Simulation summary

Calculations on Sr₂PdIn₃ (P6₃/mmc) with r2SCAN yield a unscreened plasma energy of free electrons of 3.92 eV, a least unscreened plasma energy over polarisations of 3.35 eV, a lowest plasmon of 11.13 eV, a plasmonic quality −ε1/ε2 at 633 nm of 0.51, a sunlight absorbed by an opaque piece of 38 % and a daylight through a 10 nm film of 35 %.

With r2SCAN, we obtain for LaMgIrGe₂ (I4̄m2) an interband ε2 (3 eV) of 10 and an interband ε2 (5 eV) of 14.

Calculations on BaYPuO6 (P-31c) with r2SCAN yield a bulk over shear modulus of 2.41, a longitudinal sound speed of 4.37 km/s, a transverse sound speed of 2.26 km/s, a mean sound speed of 2.53 km/s, a Debye temperature of 289 K and a minimum lattice thermal conductivity of 0.73 W/(m K).

With r2SCAN, we obtain for La₃SbO₃ (C2/m) an electron mass (at 2° from the normal to the ab plane) of 0.66 m_e, an electron mass (at 2° from a) of 1.4 m_e and an electron mass (along b) of 3.9 m_e.

With r2SCAN, we obtain for Sc₃Mg₂Cu₃ (Immm) an interband ε2 (3 eV) of 7.5 and an interband ε2 (5 eV) of 9.4.

With r2SCAN, we obtain for Sc2RhAl (P4/mmm) a unscreened plasma energy of free electrons of 4.59 eV, a least unscreened plasma energy over polarisations of 4.35 eV, a lowest plasmon of 13.47 eV, a sunlight absorbed by an opaque piece of 46 %, a daylight through a 10 nm film of 23 % and a width of hyperbolic range of 0.00 eV.

With r2SCAN+rVV10, we obtain for C16H15N5O (P-1) an energy above hull of 256 meV/atom, a cohesive energy of 5.02 eV/atom and a density of 1.45 g/cm³.

Calculations on Rb₂Zn₃RuF₁₂ (R3̄m) with HSE06 yield a calculated least direct gap of 2.64 eV.

With r2SCAN, we obtain for Sr₂TbRuO₆ (P2₁/c) a mean spins with what they induce (Ru) of 2.92 μB.

Calculations on Cs₃RbK₂I₆ (C2/m) with r2SCAN+rVV10 yield a volume of 50.4 Å³/atom.

With r2SCAN, we obtain for Mg2ZrRh4Sn (P4/mmm) a nearest neighbours (Mg–Rh) of 2.73 Å, a nearest neighbours (Rh–Sn) of 2.73 Å and a nearest neighbours (Zr–Rh) of 2.75 Å.

With r2SCAN, we obtain for C15 SmRu₂ a mean Bader charge (Sm) of 1.42 e and a mean Bader charge (Ru) of -0.71 e.